DFT results

PBEsol predicts that C5Ta4W (110) in I4/mmm (8.8-Å-thick slab) has a surface formation energy of 1.74 J m-2.
r2SCAN gives substitutional niobium on the indium site in wurtzite AsIn in P6_3mc (1 of 18 replaced) (remark: doubtful: the moment doesn't fit the electron count, so bands are partly filled on this k-mesh) a net spin magnetic moment per cell of 1.75 μ_B and a maximum local spin moment of 1.160 μ_B.